Calculations on a N–Y defect pair (NO–YTi) in anatase O2Ti (charge +1, spin 1/2, about Cs symmetry, nucleus: Ti with 5 O at 1.84 to 2.12 Å and 1 N at 1.98 Å, 1.98 Å from the atom with the most spin) with PBEsol on HSE06 geometries yield an isotropic ⁴⁷Ti hyperfine coupling a of 3.34 MHz, an axial ⁴⁷Ti hyperfine coupling b (A∥ = a + 2b) of 0.20 MHz, a quadrupole coupling eQVzz/h of ⁴⁷Ti of 32.6 MHz and a net spin on the atom (in its Voronoi cell) of -0.016 electrons.